Calculated properties

| compound | case | theory | remark | min. Co-Co bond distance [Å] | d$_{max}$(Co–Co) [Å] | Co–Cl(ads) bond length [Å] | Co–W(ads) bond length [Å] |
|---|---|---|---|---|---|---|---|
| bare Co(0001) surface | surface Co atom (bonded to 9 Co, and to Cl and W of the adsorbate; level with the adsorbate-free surface's top heavy atom; one of 3 alike) beside the adsorbed product of the step WCl5 → WCl4* + Cl*, surface coverage 1.19 nm⁻² | r²SCAN+rVV10 | the program warned about the relaxation's electronic state; the product may have lower forms | 2.40 | 2.54 | 2.36 | 2.71 |